| Formula | Symmetry | Method | Number of electrons in occupied 5d states per La atom | Occupied La 5d band center relative to the valence band maximum [eV] | Number of electrons in occupied 4f states per La atom | Occupied La 4f band center relative to the valence band maximum [eV] | Number of electrons in occupied 4s states per Ga atom | Occupied Ga 4s band center relative to the valence band maximum [eV] |
|---|---|---|---|---|---|---|---|---|
| LaGaGe2O7 | P21/c | r²SCAN | 1.1 | -2.60 | 0.2 | -1.77 | 0.5 | -5.98 |